First-principles data

intermetallic Co2Pt2Cu5 (space group #44) by vdW-DF-C09 (remark: doubtful: it includes the strain energy of another functional's geometry) => mixing enthalpy with respect to I4/mmm Co4Cu5 and I4/mmm Pt4Cu5 -22.99 meV atom⁻¹